r2SCAN+U gives MnGeO2(BO3) (P-1) a calculated band gap of 0.3 eV. PBEsol+DMFT at 600 K with a fixed double counting, paramagnetic predicts that Ni2Pd2Cu (I4/mmm) (double counting: fixed, bands: pbesol, kelvin: 600) has a paramagnet's gap by DMFT of 0.0 eV, a mass enhancement by DMFT of 2.17, an electronic heat capacity coefficient γ by DMFT, per formula unit of 66.5 mJ/(mol K²), a paramagnet's largest lasting local moment along one axis by DMFT of 0.48 μB and a largest instantaneous local moment along one axis by DMFT of 1.06 μB. r2SCAN+rVV10 gives AuWSe3 (P21/m) a magnetic moment of 0.0 μB per atom. r2SCANh predicts that LaMg2H7 (P41212) has a volume of 10 Å³ per atom.